Task: estimate the r²SCAN result for B6N5As (Cm).
Answer: ρ_calc 4.099 g/cc, average nearest-neighbor distance 1.606 Å, unit cell dimension a 10.08 Å, lattice parameter b 2.687 Å, unit-cell parameter c 6.533 Å and conventional-cell β 106.2 deg

Task: estimate the LDA result for TiCuLi2NaSe4 (P-42m) (under biaxial strain of -3% in the (001) plane).
Answer: calculated electronic band gap 1.55 eV